Computed values

HSE06 run on an interstitial O2 molecule in amorphous In-Ga-Zn oxide (In:Ga:Zn = 5:1:6), at a site beside a void where it rests at charge 0 as a triplet O2 molecule, with O bonded to In at 2.64 Å, and O bonded to Zn at 2.29 Å, Zn at 2.38 Å, Fermi level at the conduction band minimum, against O2 gas (remark: a learned potential made the glass; not checked against measurements, and a related check on crystals missed; without dispersion; one site in one model) finished: formation energy in charge state 0 = 1.41 eV
r2SCAN run on fcc Cu(111) / 4 atomic planes of fcc Al(111) / fcc Cu(111) junction, bottom layer first, near-coincidence cell with 9, 7 and 9 surface unit cells, strain no more than 1%, twist angles between neighbouring crystals' close-packed directions θ1 = 19°, θ2 = 19°, parallel lead orientations (no twin) (remark: an idealized interface) finished: interlayer separation d (Al/upper Cu) = 2.15 Å, shortest interatomic distance between the Al layer and the Cu above it = 2.37 Å
r2SCAN+rVV10 run on α-cristobalite SiO2(101) with 4.9 single silanols per nm², S atom (in C2H5S; bonded to C, and to Si of the surface; accepting an H bond from O) of the adsorbed product of the step OH* + EtSH → SEt* + H2O, coverage 0.61 per nm² (remark: the product may have lower forms) finished: S-C bond distance = 1.85 Å, interatomic distance of the S-Si bond (adsorbate to substrate) = 2.12 Å, accepted H-bond length (H···acceptor, O donor) = 2.58 Å, z coordinate relative to the highest non-hydrogen atom of the slab without adsorbate = 0.2 Å
scalar-relativistic r2SCAN run on pair of neutral Na and Os atoms in vacuum, Φ = V/VC, with VC the bare-nucleus Coulomb repulsion, lowest electronic state found (remark: not checked against measurements; lacks spin-orbit coupling, which matters here) finished: interatomic screening function at 1.5 Å separation = 0.00137, interatomic screening function at 1.6 Å separation = 0.000999, interatomic screening function at 1.8 Å separation = 0.000424, interatomic screening function at 2 Å separation = 8.33e-05, interatomic screening function at 2.2 Å separation = -0.000124, interatomic screening function at 2.4 Å separation = -0.000245
rev-vdW-DF2//r2SCAN+rVV10 run on amorphous HfO2 with 6.7 F per nm², reaction HfH* + F* + SiH4(g) → HfH2* + SiH3F(g) at a top Hf atom (originally bonded to 5 F and 1 O), 1.19 nm² cell (remark: not checked against measurements; one patch of a glass that a learned potential made; the surface is metastable, as it has a lower form) finished: ligand-uptake reaction energy = 0.87 eV
ωB97X-D3(BJ) run on gaseous [TaCl5]2, name: tantalum pentachloride dimer finished: interatomic distance d(Ta-Ta) = 3.913 Å, minimum interatomic separation between Ta and Cl = 2.260 Å
scalar-relativistic r2SCAN run on an isolated pair of neutral Ne and Se atoms, lowest electronic state found finished: ε_HOMO(R = 0.45 Å) = -5.39 eV, ε_HOMO(R = 0.5 Å) = -5.07 eV, ε_HOMO(R = 0.6 Å) = -4.90 eV, ε_HOMO(R = 0.7 Å) = -5.52 eV, ε_HOMO(R = 0.8 Å) = -5.04 eV, ε_HOMO(R = 0.9 Å) = -4.88 eV
B3LYP-D4/C-PCM run on first transition state in the aqueous oxidation of the Si-Si bond of SiH2(OH)-Si(OH)3 (a cluster model of silicon) by HO2⁻, 3 further explicit waters, etchant at 1 mol/L, multistep oxidation; at this point: Si-O forms and H transfer finished: Si-Si bond distance (bond to the leaving group) = 2.342 Å, imag. freq. (abs. value) = 707 cm^-1, forming Si–O bond distance = 2.514 Å, bond angle between the attacking and departing groups = 78 deg